Ir1 Si3 Y1 (100) surface (I4mm), 6.2-Å-thick slab / MS-PBEl (remark: doubtful: it includes the strain energy of another functional's geometry) / surface energy γ: 1.32 J/m2
Ca2 S4 Sn1 (Pbam) / HSE / E$_{form}$: -1.47 eV atom⁻¹